Within r²SCAN, Pt4AlSi (platinum aluminum silicide) (P4/mmm) is found to have a ρph(300 K) along the best-conducting direction (r2SCAN) of 2.49 μΩ-cm, a resistivity anisotropy ρ_max/ρ_min (r2SCAN) of 1.01, a ρph(77 K) from Ziman's formula with r2SCAN of 0.40 μΩ-cm, a r2SCAN relative temperature coefficient of the electron-phonon resistivity, d(ln ρ)/dT, at 300 K of 0.373 % per K, a Drude momentum relaxation time at T = 300 K calculated with r²SCAN of 48.8 fs and a Drude plasma frequency calculated with r2SCAN of 6.33 eV.